Crystal	Case	Method	Remark	Electronic energy of the product complex relative to the separated reactants [kJ/mol]
the aqueous cleavage of the Sn-O bond of Sn(OH)3-OSn(OH)3 (a cluster model of SnO2) by water	3 further explicit waters, in pure water, hydrolysis	ωB97M-V/SMD//B3LYP-D4	this method missed its lab check; includes the metal's uptake of water; the metal may hold too few waters; forms with a further bridge, which can be much lower, were left out	-122.4
HF-induced Si–Si bond scission in the silicon model cluster Si(OH)3–Si(SiH3)3 in the aqueous phase	3 further explicit waters, etchant at 1 mol/L, associative path	ωB97M-V/SMD//B3LYP-D4	this method missed its lab check	-155.9
cleavage of the Si–Ge bond by aqueous NH2O⁻ in the SiH(GeH3)(OH)-GeH3 cluster model of SiGe	3 further explicit waters, etchant at 1 mol/L, associative path	ωB97M-V/SMD//B3LYP-D4	this method missed its lab check	-147.4
HF-mediated Si–O bond scission in the SiO2 model cluster Si(OH)3-OSi(OH)3 in water	4 further explicit waters, etchant at 1 mol/L, associative path	ωB97M-V/SMD//B3LYP-D4	this method missed its lab check	-72.8
NH3-facilitated splitting of the Si–N linkage of Si(NHSiH3)2(NH2)-NH2 (a molecular model of silicon nitride) by water in aqueous media	3 further explicit waters, etchant at 1 mol/L, associative path	ωB97M-V/SMD//B3LYP-D4	this method missed its lab check	-89.3
Si-Si oxidation in the SiF3-SiH2OH silicon cluster model by H2O2(aq)	3 further explicit waters, etchant at 1 mol/L, multistep oxidation	ωB97M-V/SMD//B3LYP-D4	this method missed its lab check	-642.6
cleavage of the Si–N bond by aqueous OH⁻ in the Si(OH)3-N(CH3)SiH3 cluster model of SiCN	3 further explicit waters, etchant at 1 mol/L, associative path	ωB97M-V/SMD//B3LYP-D4	this method missed its lab check	-115.5